chalcopyrite BeSnAs2 [I-42d], at 300 K / r2SCAN / median heat-carrier MFP: 230 nm / median phonon group velocity (heat-carrying modes): 2.4 km/s / κ-weighted median phonon relaxation time: 94 ps